{"compound": "amorphous InGaZnO4 generated with a cooling rate of 3 K/ps", "system": "O atom (neighbours Ga at 2.11 Å (which has 5 O), In at 2.16 Å (5 O), In at 2.18 Å (5 O), In at 2.20 Å (6 O); 3.09 Å from the defect) at an O vacancy (charge +2; the missing O was bonded to 1 Ga and 2 Zn; nearest metals Zn at 2.1 Å, Ga at 2.1 Å, Zn at 2.9 Å, In at 2.9 Å and Ga at 3.1 Å)", "method": "r2SCAN with a full core hole", "remark": "such values missed their lab check; a learned potential made the glass; includes a lasting rearrangement of the glass", "O K-edge absorption onset shift relative to the same atom without the defect [eV]": -0.65, "O K-edge XAS spectral centroid relative to that of the same atom in the absence of the defect [eV]": 0.01}